Simulation summary

MoRu3Ni2 in Amm2, (010) surface, 5.3 Å thick film / GGA-PBEsol / work function: 4.49 eV
Ba2Au2SnAs in P-6m2, neutral point defect Vac_Ba, supercell size: 24 atoms / WC / density of states within about 0.4 eV of the Fermi energy: 0.529 states/eV per atom
ordered Ag2CdSn0.5Ge0.5S4 in Pm / LC-ωPBE / calculated bandgap: 6.60 eV
TiMo3S6Se2 in Pmm2 / GFN1-xTB (tight binding) (remark: doubtful: it relaxed to a cell whose proportions differ from the given one's by over 8%) / density of states within about 0.4 eV of the Fermi energy: 0.507 states/eV per atom